Simulation summary

- O vacancy with added 2 H near the interface of SiO2 on Si(001) (model 3), 0.3 Å into the Si from interface 1: DFT-r2SCAN (remark: one site in one model; this method missed its lab check) Si-H bond length (charge state 0) 1.479 Å, harmonic Si-H stretch wavenumber (charge state 0) 2223 cm-1, anharmonic Si-H stretch wavenumber (charge state 0) 2155 cm-1, harmonic Si-D stretch wavenumber (charge state 0) 1599 cm-1, anharmonic Si-D stretch wavenumber (charge state 0) 1564 cm-1
- Si dangling bond (backed by two C and one O) with added H near the interface of SiO2 on 3C-SiC(001), 0.8 Å into the 3C-SiC from interface 1: DFT-r2SCAN (remark: one site in one model; this method missed its lab check) Si-H bond length (charge state 0) 1.434 Å, harmonic Si-H stretch wavenumber (charge state 0) 2562 cm-1, anharmonic Si-H stretch wavenumber (charge state 0) 2514 cm-1, harmonic Si-D stretch wavenumber (charge state 0) 1843 cm-1, anharmonic Si-D stretch wavenumber (charge state 0) 1818 cm-1
- V_Si(H)_4 complex in the near-interface region of Si₃N₄ on Si(001), 3.8 Å into the Si from interface 1: DFT-r2SCAN (remark: one site in one model; this method missed its lab check) Si-H bond length (charge state 0) 1.487 Å, harmonic Si-H stretch wavenumber (charge state 0) 2186 cm-1, anharmonic Si-H stretch wavenumber (charge state 0) 2112 cm-1, harmonic Si-D stretch wavenumber (charge state 0) 1573 cm-1, anharmonic Si-D stretch wavenumber (charge state 0) 1535 cm-1